Calculated properties

When an ordered monolayer of the amine C18H39N (R-NH2 → RNH2*, R = octadecyl) on bare GaN(10-10) (2.43 molecules per nm², 2 per cell) is calculated with r²SCAN+rVV10 on rev-vdW-DF2 geometries (remark: this kind of calculation missed its lab check; such changes were mostly too negative; protons moved, so the layer isn't quite the equation's product), the vacuum level shift ΔE_vac on coating, excluding band bending is -0.49 eV. We ran optB88-vdW on rev-vdW-DF2 geometries on an ordered monolayer of the phosphonic acid C12H11O3P (R-PO(OH)2 → RPO3H* + H*, R = biphenyl-4-yl, H* on a surface anion) on adsorbate-free rutile-type SnO2(110) (packing density 3.11 molecules/nm², 2 per supercell) (remark: this kind of calculation missed its lab check; sensitive to the slab's thickness; such changes were mostly too negative; a proton has passed between the heads, so the equation gives their average form) and found that its vacuum level shift ΔE_vac on coating, excluding band bending is -1.86 eV. We ran optB88-vdW on rev-vdW-DF2 geometries on an ordered monolayer of the carboxylic acid C9H18O2 (R-COOH → RCOO* + H*, R = octyl, H* on a surface anion) on bare β-Ga2O3(010) (1.46 molecules per nm², 1 per cell) (remark: this kind of calculation missed its lab check; such changes were mostly too negative) and found that its vacuum level shift ΔE_vac on coating, excluding band bending is -1.28 eV. When an ordered monolayer of the phosphonic acid C10H6F17O3P (R-PO(OH)2 → RPO3* + H2, R = 1H,1H,2H,2H-perfluorodecyl) on Al(111) (clean surface) (packing density 2.42 molecules/nm², 1 per supercell) is calculated with BEEF-vdW on rev-vdW-DF2 geometries (remark: this kind of calculation missed its lab check; such changes were mostly too negative; a thicker slab binds a little more weakly), the change in work function after coating (Δφ) is 0.60 eV. We ran optB88-vdW on rev-vdW-DF2 geometries on an ordered monolayer of the thiol C10H5F17S (R-SH → RS* + ½ H2, R = 1H,1H,2H,2H-perfluorodecyl) on bare CoSi2(111), ending in a Si-Co-Si trilayer (packing density 3.28 molecules/nm², 2 per supercell) (remark: this kind of calculation missed its lab check; such changes were mostly too negative; noisy by about 0.05 eV) and found that its change in work function after coating (Δφ) is -0.05 eV. When an ordered monolayer of the thiol C4H10S (R-SH → RS* + ½ H2, R = butyl) on bare Pd(111) (5.09 molecules per nm², 1 per cell) is calculated with r²SCAN+rVV10 on rev-vdW-DF2 geometries (remark: this kind of calculation missed its lab check; r2SCAN+rVV10's magnetism here may be an artefact; such changes were mostly too negative), the change in work function after coating (Δφ) is -1.67 eV. We ran BEEF-vdW on rev-vdW-DF2 geometries on an ordered monolayer of the phosphonic acid C12H24F3O3P (R-PO(OH)2 → RPO3H* + ½ H2, R = 12,12,12-trifluorododecyl) on Ta(110) (clean surface) (packing density 3.26 molecules/nm², 1 per supercell) (remark: this kind of calculation missed its lab check; such changes were mostly too negative) and found that its change in work function after coating (Δφ) is -1.79 eV. When an ordered monolayer of the alkyne C20H38 (R-C≡CH → RCC* + ½ H2, R = octadecyl) on Co(0001) (clean surface) (packing density 5.44 molecules/nm², 2 per supercell) is calculated with BEEF-vdW on rev-vdW-DF2 geometries (remark: this kind of calculation missed its lab check; such changes were mostly too negative), the change in work function after coating (Δφ) is -1.21 eV. When an ordered monolayer of the thiol C18H38S (R-SH → RS* + ½ H2, R = octadecyl) on Ni(111) (clean surface) (packing density 3.85 molecules/nm², 1 per supercell) is calculated with BEEF-vdW on rev-vdW-DF2 geometries (remark: this kind of calculation missed its lab check; such changes were mostly too negative), the change in work function after coating (Δφ) is -1.66 eV. We ran rev-vdW-DF2 on an ordered monolayer of the thiol C4H10S (R-SH → RS* + ½ H2, R = butyl) on bare RuAl(110) surface (packing density 3.19 molecules/nm², 2 per supercell) (remark: this kind of calculation missed its lab check; r2SCAN+rVV10's magnetism here may be an artefact; such changes were mostly too negative) and found that its change in work function after coating (Δφ) is -1.16 eV. We ran BEEF-vdW on rev-vdW-DF2 geometries on an ordered monolayer of the phosphonic acid C10H6F17O3P (R-PO(OH)2 → RPO3* + H2, R = 1H,1H,2H,2H-perfluorodecyl) on Rh(111) (clean surface) (packing density 3.22 molecules/nm², 2 per supercell) (remark: this kind of calculation missed its lab check; such changes were mostly too negative) and found that its change in work function after coating (Δφ) is 1.32 eV. When an ordered monolayer of the thiol C6H6S (R-SH → RS* + ½ H2, R = phenyl) on bare θ-TaN(0001), Ta termination (packing density 3.84 molecules/nm², 2 per supercell) is calculated with BEEF-vdW on rev-vdW-DF2 geometries (remark: this kind of calculation missed its lab check; such changes were mostly too negative; a ring has leant over, and binds through its carbons), the change in work function after coating (Δφ) is -2.06 eV. When an ordered monolayer of the silanetriol C10H7F17O3Si (O-H* + R-Si(OH)3 → O-Si(OH)2R* + H2O, R = 1H,1H,2H,2H-perfluorodecyl) on 4H-SiC(0001) surface with 1 ML OH (one per outermost Si atom) (packing density 3.49 molecules/nm², 2 per supercell) is calculated with rev-vdW-DF2 (remark: this kind of calculation missed its lab check; on the hexagonally stacked one of this polytype's two terraces; such changes were mostly too negative; the silanes aren't cross-linked; the uncoated slab has two close forms, which differ in work function), the vacuum level shift ΔE_vac on coating, excluding band bending is 0.90 eV. When an ordered monolayer of the alcohol C4H10O (R-OH → RO* + ½ H2, R = butyl) on bare Pt(111) (3.75 molecules per nm², 1 per cell) is calculated with rev-vdW-DF2 (remark: this kind of calculation missed its lab check; such changes were mostly too negative), the change in work function after coating (Δφ) is -1.03 eV. We ran optB88-vdW on rev-vdW-DF2 geometries on an ordered monolayer of the thiol C6HF5S (R-SH → RS* + H*, R = pentafluorophenyl, H* on a surface anion) on clean anatase TiO2(101) surface (packing density 2.58 molecules/nm², 1 per supercell) (remark: this kind of calculation missed its lab check; such changes were mostly too negative) and found that its vacuum level shift ΔE_vac on coating, excluding band bending is 0.35 eV. When an ordered monolayer of the thiol C8H18S (R-SH → RS* + H*, R = octyl, H* on a surface anion) on bare RuO2(110) (2.55 molecules per nm², 1 per cell) is calculated with r²SCAN+rVV10 on rev-vdW-DF2 geometries (remark: this kind of calculation missed its lab check; r2SCAN+rVV10's magnetism here may be an artefact; such changes were mostly too negative; without spin, though the layer may be magnetic), the change in work function after coating (Δφ) is -0.77 eV.